First-principles data

antiperovskite Co$_3$InN, no spin by DFT (PBEsol) => average volume per atom 11 Å³ per atom
cubic K$_2$AuSbCl$_6$ [Fm-3m] by r2SCAN meta-GGA => average volume per atom 30 Å³ per atom
Hf2MoCN2 [P-3m1] by DFT (PBE) => average volume per atom 11 Å³ per atom
monoclinic ordered SnS$_{0.75}$Se$_{1.25}$ [Cm], Cm order with 33% unlike pairs by PBE+D3(BJ) => average volume per atom 24 Å³ per atom